According to r²SCAN, Pb2Si4C5Ge in Cm (remark: doubtful: the cells may differ in a second way, such as a distortion that only some of them made, so their differences needn't come from the stated change) has a N(E) within ~0.4 eV of EF of 0.183 states/eV per atom.
At the LDA level, ordered Hf0.25Ti0.75Si2 in Amm2 shows a N(E) within ~0.4 eV of EF of 0.291 states/eV per atom.
According to r2SCAN+rVV10, tungsten(IV) telluride (WTe2) in Pmn21 has a N(E) within ~0.4 eV of EF of 0.251 states/eV per atom.
According to r²SCAN, a neutral tellurium vacancy defect (next to 2 Li, 3 Ta and 7 Te) in LiAgTa2Te6 in C2/m (30 atoms per supercell) has a N(E) within ~0.4 eV of EF of 0.269 states/eV per atom.
According to PBE+D4, In3AsP2 in P4mm has a N(E) within ~0.4 eV of EF of 0.382 states/eV per atom.
At the PBE level, a neutral C vacancy (site 2 of 5) in Sn2Si4C5Ge in P3m1 (36-atom cell) shows a N(E) within ~0.4 eV of EF of 0.151 states/eV per atom.
According to PBE+D3(BJ), Li5TlIn in R3m has a N(E) within ~0.4 eV of EF of 0.323 states/eV per atom.
At the r²SCAN level, a neutral molybdenum vacancy defect (site 1 of 2) in Mo3CrN4 in P-6m2 (32 atoms per supercell) shows a N(E) within ~0.4 eV of EF of 0.500 states/eV per atom.
According to PBE, molybdenum monoarsenide (MoAs) in P63/mmc has a N(E) within ~0.4 eV of EF of 0.486 states/eV per atom.
According to r²SCAN, selenium replacing sulfur (next to 1 Nb and 2 W) in ordered NbW0.5Mo0.5S4 in Pmm2 (on 1 of 16 sublattice sites) has a N(E) within ~0.4 eV of EF of 0.397 states/eV per atom.
At the RPBE level, SrCuP in P63/mmc shows a N(E) within ~0.4 eV of EF of 0.141 states/eV per atom.
At the PBE+D3(BJ) level, W substituting for Nb in SbNbS4 in P-6m2 (14.3% W) shows a N(E) within ~0.4 eV of EF of 0.501 states/eV per atom.
According to PBE, WMoN2 in Pmm2 has a N(E) within ~0.4 eV of EF of 0.521 states/eV per atom.
According to PBEsol, an isolated sheet of NbWTe3S (remark: doubtful) has a N(E) within ~0.4 eV of EF of 0.570 states/eV per atom.
According to PBEsol, SnGeCSi5 in Amm2 (remark: doubtful: the average over energy may be far from the value at the Fermi level itself, and can even change the other way) has a N(E) within ~0.4 eV of EF of 0.270 states/eV per atom.
At the PBEsol level, P substituting for N in rock-salt InN in Fm-3m (1 in 16) shows a N(E) within ~0.4 eV of EF of 0.068 states/eV per atom.